evGW0@r2SCAN predicts that Rb2SeBr4I2 (C2/m) has a calculated minimum direct band gap of 3.265 eV. DFT (PBEsol) gives triclinic Ba4Sr2Se3Te3 (P-1) a formation energy from the elements of -1.90 eV atom⁻¹. DFT (r2SCAN) gives HgIn4As4S (R3m) (on the lattice of HgIn4P4S) a mean NN distance of 2.528 angstrom and a ⟨d_NN⟩ (As site, 4-fold coordination) of 2.561 angstrom. PET-OMat-S (machine-learned potential) predicts that monoclinic NiPtAg2O4 (P2/m) (ε_[010] = -3%, uniaxial) (remark: without LO-TO splitting) has a top zone-centre optical mode of 613 cm-1. hybrid DFT (HSE06) gives cubic LiCuSe (F-43m) a density of 4.963 g/cc, a mean NN distance of 2.532 angstrom, a unit-cell parameter a of 5.848 angstrom and a ⟨d_NN⟩ (Se site, 8-fold coordination) of 2.532 angstrom. HSE06+D3(BJ) predicts that triclinic SbAs3O4F4 (P1) has a B_0 of 12 GPa. DFT (PBEsol) predicts that rhombohedral ordered SnSi1.5Ge0.5C2 (R3m) (remark: without LO-TO splitting) has a top zone-centre optical mode of 796 cm-1. r2SCAN+rVV10 predicts that orthorhombic Y2RhGe (Amm2) (constrained to the Y2AuGe lattice) has a mean density of states in a window of roughly ±0.2 eV centred on E_F of 0.752 states/eV per atom and an average v_F of 3.081 10⁵ m/s.